DFT results

RPBE ΔSCF on r2SCAN+rVV10 geometries predicts that a surface Ir atom (bonded to H, O and 9 Ir; 1.2 Å below the adsorbate-free surface's top heavy atom; one of 2 alike) beside reacted SiH3(NMe2) (split into C2H7NSi (on Ir and O), H (on Ir) and OH (with O from the slab, with no bond to the surface)) on p(2×2)-O/Ir(111) (0.25 ML, fcc hollow) (adsorption density 0.98 nm⁻²) (remark: its lab check passed, but had no case like this; other products may be lower) has a core-level Ir 4f7/2 binding energy (from the Fermi level, calibrated to one measured line) of 60.68 eV and a core-level Ir 4f7/2 binding-energy shift (relative to the substrate's own line) of -0.13 eV.